Calculated properties

formula; symmetry; functional; result
rocksalt YS; Fm-3m; r2SCAN+rVV10; "degree of elongation of the equilibrium particle shape 1; flatness of the equilibrium crystal shape 1; Wulff area fraction of the main facet family 98 %; average surface energy γ_avg of the Wulff particle 0.836 J/m²; energy of formation for a particle 5 nanometres in size -2.143 eV per atom"
HfTe3; P2_1/m; r2SCAN+rVV10; "degree of elongation of the equilibrium particle shape 2.14; flatness of the equilibrium crystal shape 1.54; Wulff area fraction of the main facet family 41 %; average surface energy γ_avg of the Wulff particle 0.33 J/m²; energy of formation for a particle 5 nanometres in size -0.639 eV per atom; sphericity (Wulff construction) 0.80"